{"compound": "ordered Cd0.25Zn0.75O", "space_group": "Pmn21, No. 31", "method": "r2SCAN+rVV10", "formation energy [eV per atom]": -1.5}
{"compound": "CaNaKO2", "space_group": "P-3m1, No. 164", "method": "HSE06", "theoretical min. direct gap [eV]": 0.26}
{"compound": "CoTe3", "space_group": "Im-3", "method": "r2SCAN+rVV10", "density ρ [g/cm3]": 7.01, "energy above the convex hull of competing phases [meV per atom]": 137, "cohesive energy per atom [eV per atom]": 3.13, "total DOS at the Fermi energy [per eV per atom]": 0.19}
{"compound": "Ti3MgC2N2", "space_group": "P4/mmm, No. 123", "method": "r2SCAN", "net magnetic moment μ [μB/atom]": 0.0}